## Zn₅STe₄ in I4̄, no. 82
PET-MAD-S 1.6 (machine-learned potential) results
elastic constant C44: 35.10 GPa
Poisson's ratio (Hill average): 0.280
longitudinal speed of sound in a polycrystal: 3.964 km/s
transverse speed of sound in a polycrystal: 2.190 km/s
elastic Debye temperature: 243.7 K

## Ga₆P₃As₂Sb in P3m1, no. 156
GFN1-xTB (tight binding) results
elastic constant C44: 24.56 GPa
Poisson's ratio (Hill average): 0.295
Vickers hardness (empirical estimate): 4.494 GPa
longitudinal speed of sound in a polycrystal: 4.761 km/s
transverse speed of sound in a polycrystal: 2.567 km/s
elastic Debye temperature: 295.8 K